Simulation summary

| compound | system | functional | remark | thermochemical threshold energy at 0 K [eV] |
|---|---|---|---|---|
| gas-phase dissociative ionization e⁻ + ZrCpF3 → ZrF3 + Cp⁺ + 2 e⁻ | - | ωB97M-V//ωB97X-D3(BJ) | not checked against measurements | 12.51 |
| reaction ReO2F3(g) + e⁻ → ReO2F2(g) + F⁻(g) | - | PBE0-D3(BJ)//ωB97X-D3(BJ) | not checked against measurements | 0.83 |
| process InCl2(AsH3)(g) + e⁻ → InCl(AsH3)(g) + Cl⁺(g) + 2e⁻ | - | PBE0-D3(BJ)//ωB97X-D3(BJ) | not checked against measurements | 15.10 |
| gas-phase dissociative electron attachment e⁻ + InMe2Br → InMeBr + CH3⁻ | - | PBE0-D3(BJ)//ωB97X-D3(BJ) | not checked against measurements | 2.61 |
| gas-phase ion-pair formation e⁻ + ZrEt → Zr⁺ + C2H5⁻ + e⁻ | - | ωB97M-V//ωB97X-D3(BJ) | not checked against measurements; a ground state's spin is unsure; an atom's spin-orbit lowering may be too small | 9.14 |
| gas-phase dissociative ionization e⁻ + InMe2(CF3) → InMe2⁺ + CF3 + 2 e⁻ | - | CCSD(T)//ωB97X-D3(BJ) | not checked against measurements | 8.70 |
| electron-impact fragmentation of CHClI gas into the cation CHI⁺ and the atomic anion Cl⁻ | - | PBE0-D3(BJ)//ωB97X-D3(BJ) | not checked against measurements | 8.93 |
| the gas-phase dissociative electron attachment e⁻ + Mo(EtCp)2 → Mo(EtCp)⁻ + EtCp | - | ωB97M-V//ωB97X-D3(BJ) | not checked against measurements | 4.59 |
| the gas-phase dissociative electron attachment e⁻ + GeCl2Br2 → GeClBr2 + Cl⁻ | - | r2SCAN-D4//ωB97X-D3(BJ) | not checked against measurements | 0.02 |
| gas-phase DEA channel InCl2(NC4H8) + e⁻ → InCl2 + NC4H8⁻ | ligand: pyrrolidino | ωB97M-V//ωB97X-D3(BJ) | not checked against measurements | 1.82 |
| the gas-phase ion-pair formation e⁻ + AuMe(CNMe) → Au(CNMe)⁺ + CH3⁻ + e⁻ | CNMe: methyl isocyanide | ωB97M-V//ωB97X-D3(BJ) | not checked against measurements | 9.60 |
| the gas-phase dissociative electron attachment e⁻ + PS2 → PS⁻ + S | - | r2SCAN-D4//ωB97X-D3(BJ) | not checked against measurements | 1.82 |
| electron ionization of gaseous HfCl2(OH) with neutral loss of HfCl2 to leave OH⁺ and 2 free electrons | - | CCSD(T)//ωB97X-D3(BJ) | not checked against measurements; spin-contaminated | 18.58 |
| the gas-phase dissociative ionization e⁻ + HfH2F2 → HfH2F + F⁺ + 2 e⁻ | - | r2SCAN-D4//ωB97X-D3(BJ) | not checked against measurements; a structure keeps a stray imaginary mode | 24.77 |
| the gas-phase dissociative electron attachment e⁻ + SiMe2(OSiMe3)2 → (CH3)3SiOSi(CH3)OSi(CH3)3⁻ + CH3 | parent molecule: octamethyltrisiloxane | ωB97M-V//ωB97X-D3(BJ) | not checked against measurements | 2.80 |
| the gas-phase dissociative ionization e⁻ + InH(OH)2 → In(OH)2 + H⁺ + 2 e⁻ | - | ωB97M-V//ωB97X-D3(BJ) | not checked against measurements | 16.38 |
| the gas-phase dissociative ionization e⁻ + W(iPr)F5 → WF5 + iPr⁺ + 2 e⁻ | - | r2SCAN-D4//ωB97X-D3(BJ) | not checked against measurements | 9.40 |
| gas-phase dissociative ionization e⁻ + RhCp(C2H4) → RhCp⁺ + C2H4 + 2 e⁻ | - | B2GP-PLYP-D3(BJ)//ωB97X-D3(BJ) | not checked against measurements | 8.55 |
| the gas-phase dissociative ionization e⁻ + AsFCl → AsCl + F⁺ + 2 e⁻ | - | ωB97M-V//ωB97X-D3(BJ) | not checked against measurements | 21.81 |
| gas-phase ion-pair formation e⁻ + Ta(NMe2)4 → Ta(NMe2)3⁺ + NMe2⁻ + e⁻ | - | B2GP-PLYP-D3(BJ)//ωB97X-D3(BJ) | not checked against measurements | 8.04 |
| reaction ZrCl3(OSiH3)(g) + e⁻ → ZrCl2(OSiH3)(g) + Cl⁻(g) | - | r2SCAN-D4//ωB97X-D3(BJ) | not checked against measurements | 1.45 |
| reaction CHClBr(g) + e⁻ → CHBr(g) + Cl⁻(g) | - | ωB97M-V//ωB97X-D3(BJ) | not checked against measurements; a ground state's spin is unsure | 0.07 |
| gas-phase dissociative ionization e⁻ + Ir(EtCp)(C2H4)2 → Ir(EtCp)(C2H4) + C2H4⁺ + 2 e⁻ | - | B2GP-PLYP-D3(BJ)//ωB97X-D3(BJ) | not checked against measurements | 12.49 |
| the gas-phase dissociative ionization e⁻ + IrH(PF3)3 → Ir(PF3)3 + H⁺ + 2 e⁻ | - | ωB97M-V//ωB97X-D3(BJ) | not checked against measurements | 16.98 |